First-principles data

Ti2Ag in I4/mmm | DFT-LDA | average DOS within approximately ±0.2 eV of the Fermi level 0.792 states/eV per atom | ⟨vF⟩ 3.172 10⁵ m/s
ordered In₀.₅Ga₀.₅P₀.₅Sb₀.₅ in R3m | v2-sregTM | average DOS within approximately ±0.2 eV of the Fermi level 0.062 states/eV per atom
TaNb2Mn3 in P4/mmm | HSE06 hybrid DFT | average DOS within approximately ±0.2 eV of the Fermi level 0.184 states/eV per atom
Ta₂PtPd in Cmmm, (001)-plane biaxial strain: +1.5% | LAK | average DOS within approximately ±0.2 eV of the Fermi level 0.607 states/eV per atom | ⟨vF⟩ 5.510 10⁵ m/s | direction-averaged in-plane stress σip (positive for tension) 6.603 GPa